Simulation summary

carbon on the oxygen site with added hydrogen near the interface of a-Al2O3 on a-InGaZn4O7 (within non-crystalline Al2O3, 0.3 Å from interface no. 1) was studied in DFT-HSE06 (remark: one site in one model; the passivant doesn't stay bonded at the defect; this method missed its lab check), where its isotropic C-13 HFC of the atom with the most spin, q = +6 equals 500.8 MHz.